When hexagonal TiWS₂Te₂ (P6̄m2) (uniaxial [112̄0] strain of -2%) is calculated with r²SCAN+rVV10, the largest spin moment on one atom is 0.101 μB, the energy relative to the unstrained cell is 3.225 meV/atom and the uniaxial stress, positive in tension is -2.449 GPa.